formula & symmetry & case & method & remark & result \\
\hline
SrMn2Co2Al2Ge2 & I4mm & - & DFT-r2SCAN & - & total magnetic moment per atom 0.0 μB/atom \\
TiSnSi & P21 & - & DFT-r2SCAN & - & heat of formation -0.5 eV per atom \\
Cu3Sn2O5 & P1 & - & HSE06+D3 & - & total magnetic moment per atom 0.0 μB/atom \\
BiMoO3 & Fd-3m & - & r2SCAN+rVV10 & - & heat of formation -1.6 eV per atom \\
Co3Ga4 & R-3m & - & DFT-r2SCAN & - & mean atomic volume 13 A^3/atom \\
Ti2WMn2C2 & I4/mmm & - & DFT-PBEsol & - & mean atomic volume 11 A^3/atom \\
TiMnRuGa & F-43m & (111) surface & r2SCAN+rVV10 & - & specific surface energy 2.2 J m⁻² \\
WBi3 & R-3m & - & r2SCAN+rVV10 & - & mean atomic volume 28 A^3/atom \\
Na2FeRh3O7 & P63/mmc & - & r2SCAN+U & - & ρ_calc 6.18 g/cm^3; energy above the convex hull of competing phases 28 meV atom⁻¹ \\
W7Ge & Im-3m & - & DFT-r2SCAN & the magnetic order is undecided & largest atomic magnetic moment 0.13 μB; μ_0M_s 0.06 T; absolute value of the spin polarization at E_F 1 %; lowest energy among non-FM spin configurations, referenced to FM 2 meV per magnetic atom \\
Fe4CoBe20Al5 & I-4 & - & DFT-r2SCAN & - & largest atomic magnetic moment 1.76 μB; μ_0M_s 0.00 T; absolute value of the spin polarization at E_F 0.00 % \\
MoF3 & Pm-3m & - & r2SCAN+U & - & calculated minimum direct energy gap 4.17 eV \\
LaGaAl & P-6m2 & (11-22) surface & DFT-r2SCAN & - & electron work function 3.6 eV \\
Sr2Y2Se5 & C2/m & - & DFT-r2SCAN & - & ρ_calc 4.48 g/cm^3; energy above the convex hull of competing phases 23 meV atom⁻¹; cohesion energy 4.99 eV per atom \\
Sc4Ti2CO3N2 & P-3m1 & - & DFT-r2SCAN & - & ρ_calc 4.72 g/cm^3; energy above the convex hull of competing phases 92 meV atom⁻¹; cohesion energy 6.73 eV per atom; D(E_F) 0.32 per eV per atom \\
TlYbZnCl7 & Cm & - & DFT-r2SCAN & - & calculated E_g 0.1 eV \\
Co3Si5 & C2/m & - & DFT-r2SCAN & - & mean atomic volume 12 A^3/atom \\
HfAl3Si & Cmcm & nonmagnetic calculation & DFT-r2SCAN & - & ρ_calc 5.84 g/cm^3; cohesion energy 4.61 eV per atom; D(E_F) 0.273 per eV per atom \\
Y6B & R-3m & - & DFT-r2SCAN & the magnetic order is undecided & total magnetic moment per atom 0.0 μB/atom \\
Fe2CoNi5Al4 & P-3m1 & - & DFT-r2SCAN & - & ρ_calc 6.79 g/cm^3; energy above the convex hull of competing phases 61 meV atom⁻¹; cohesion energy 4.76 eV per atom; D(E_F) 0.69 per eV per atom \\
CuSc3O5 & P63/mmc & - & DFT-r2SCAN & - & ρ_calc 4.06 g/cm^3; energy above the convex hull of competing phases 97 meV atom⁻¹; cohesion energy 6.56 eV per atom \\
Ti4RuGe & P3m1 & - & DFT-r2SCAN & - & largest atomic magnetic moment 1.02 μB; μ_0M_s 0.24 T; absolute value of the spin polarization at E_F 76 %; lowest energy among non-FM spin configurations, referenced to FM 8 meV per magnetic atom \\
U7N12 & R-3 & - & DFT-r2SCAN & - & ρ_calc 11.45 g/cm^3; cohesion energy 6.72 eV per atom \\
NdBiPtO6 & P321 & nonmagnetic calculation & r2SCAN+rVV10 & 4f levels left out & calculated minimum direct energy gap 1.14 eV \\